Formula, Space group, System, Method, Remark, Maximum atom-resolved spin moment [Bohr magnetons]
rock-salt potassium chloride, Fm3̄m, "tellurium on the chlorine site (Te(Cl)), sublattice concentration 1/16", PBEsol, doubtful, 0.585
YInAlGaO₆, R3, "tin on the indium site (Sn(In)), sublattice concentration 1/4", TPSS, -, 0.328
cubic barium titanate, Pm3̄m, "neutral missing barium atom (v(Ba)), simulation box of 35 atoms", PBE+U, -, 0.114
CsRbNi₂Cl₆, P6̄m2, -, HSE06, -, 1.648
VSeTe, P3̄m1, "ultrathin sheet, 2 monolayers", LDA, -, 1.057
HfSnSiGeO₈, Imm2, "bismuth on the tin site (Bi(Sn)), sublattice concentration 1/4", PBEsol, -, 0.185
KEuAu2Al2, Cm, "(010) surface, 4.9 Å film", PBE, -, 6.869
Ba₂ZnMoO₆, Fm3̄m, "nitrogen on the oxygen site (N(O)), sublattice concentration 1/24", PBE, -, 0.268